Compound; Space group; System; Functional; Remark; Result
ordered CGe0.6Si0.4; R3m; -; LDA; doubtful: it includes the strain energy of another functional's geometry; formation energy from the elements 0.5 eV per atom
Ra2LaMoO6; Fm-3m; -1% biaxial strain in the (001) plane; r2SCAN+SOC; -; calculated energy band gap 0.0 eV
TaWSe2Te2; P3m1; -0.5% biaxial strain in the (0001) plane; r2SCAN+rVV10; -; cell volume per atom 24 Å³/atom
Ga7AlS8; P3m1; +1% uniaxial strain along [11-20], other dimensions held; r2SCAN+D3(BJ); -; "E_strain 0.815 meV per atom; longitudinal stress in uniaxial tension (+) or compression (−) 1.201 GPa"